DFT results

Task: estimate the r2SCAN result for a Ga vacancy with added 3 H near the interface of amorphous SiO2 on amorphous InGaZnO4 (model 2) (within non-crystalline InGaZnO4, 2.4 Å from interface no. 1) (remark: one site in one model; one charge is only metastable; the glass itself may hold the carrier; includes a wider rearrangement of the stack; the same calculation in HSE06 missed its lab check).
Answer: defect level (+1/0) above EV of a-InGaZnO4 -0.76 eV

Task: estimate the TASK result for interstitial H atom in the vicinity of the a-Al2O3/a-InGaZnO4 interface (depth of 0.5 Å in amorphous InGaZnO4 from interface 1, 1 O neighbor(s) in charge state +1, 1 Ga and 1 Zn neighbor(s) in charge state -1) (remark: one site in one model; one charge is only metastable; the same calculation in HSE06 missed its lab check).
Answer: defect level (+1/0) above EV of a-InGaZnO4 5.41 eV and defect level (+1/-1) above EV of a-InGaZnO4 3.07 eV